Calculated properties

InGaZnO4 in a low-density amorphous state at 4.75 g/cm³, O atom (neighbours Zn at 1.87 Å (which has 4 O), Zn at 1.99 Å (4 O), Zn at 2.06 Å (5 O), In at 2.24 Å (5 O)), defect-free, quenched sample 3, 1 eV broadening, energy scale calibrated to ZnO's measured peak by r2SCAN with half a core hole (remark: not checked against measurements; a learned potential made the glass) → peak cross-section of the O K-edge absorption (1st of 3 peaks) 1.15 Mb, peak cross-section of the O K-edge absorption (2nd of 3 peaks) 0.76 Mb, peak cross-section of the O K-edge absorption (3rd of 3 peaks) 0.68 Mb